HSE06 on r²SCAN geometries run on reduced-density amorphous InGaZnO₄ (ρ = 4.75 g cm⁻³), In atom (bonded to 4 O; to 5 O without the defect; 2.62 Å from the defect) at an O vacancy holding one H (charge -1; as H on metal; the missing O was bonded to 3 In; nearest metals In at 2.0 Å, In at 2.6 Å, In at 2.9 Å, Zn at 3.1 Å and In at 3.6 Å) (remark: such values missed their lab check, which had only other elements; a learned potential made the glass; metals trap two of the electrons, and in HSE06 such forms are almost never as stable as charge +1) finished: quadrupole coupling constant C_Q of ¹¹⁵In = 531 MHz
r²SCAN with semicore states run on amorphous oxide with a metal composition of In:Ga:Zn = 4:1:1, In atom (bonded to 5 O at 2.03 to 2.22 Å), quenched, defect-free, sample ID 3 (remark: such values missed their lab check, which had only other elements; a learned potential made the glass) finished: quadrupole coupling constant C_Q of ¹¹⁵In = 154 MHz
r²SCAN run on amorphous In-Ga oxide (In:Ga = 2:1), In atom (bonded to 5 O; 2.80 Å from the defect) at interstitial H (charge -1; as a hydroxyl; nearest metals Ga at 2.4 Å, In at 2.7 Å, In at 2.8 Å, In at 2.8 Å and In at 3.2 Å) (remark: such values missed their lab check, which had only other elements; a learned potential made the glass; it may ionize in a larger cell; metals trap two of the electrons, and in HSE06 such forms are almost never as stable as charge +1) finished: quadrupole coupling constant C_Q of ¹¹⁵In = -126 MHz, electric field gradient asymmetry parameter = 0.55
LAK on r²SCAN geometries run on amorphous oxide with a metal composition of In:Ga:Zn = 10:1:1, In atom (bonded to 6 O; to 5 O without the defect; 3.64 Å from the defect) at an O vacancy holding one H (charge -1; as H on metal; the missing O was bonded to 3 In; nearest metals Ga at 1.6 Å, In at 2.1 Å, In at 2.1 Å, In at 2.2 Å and In at 3.9 Å) (remark: such values missed their lab check, which had only other elements; a learned potential made the glass; it may ionize in a larger cell; metals trap two of the electrons, and in HSE06 such forms are almost never as stable as charge +1) finished: quadrupole coupling constant C_Q of ¹¹⁵In = -152 MHz